solid In(C13H30N3S)(Me)2 (C13H30N3S has SMILES CC(C)(C)N=S(C)(=NC(C)(C)C)[N-]C(C)(C)C) (molecular crystal, space group P21/c, 8 formula units per primitive cell, hypothetical packing copied from the Al analogue, an ordered model of a disordered crystal) was studied in rev-vdW-DF2 (remark: the real compound may be bridged, and far less volatile), where its average In–N bond length equals 2.235 Å, its average In–C bond length equals 2.174 Å, its closest approach of nitrogen and hydrogen atoms in different molecules equals 2.37 Å, its nearest H–H distance between neighbouring molecules equals 2.03 Å and its closest approach of carbon and hydrogen atoms in different molecules equals 2.79 Å.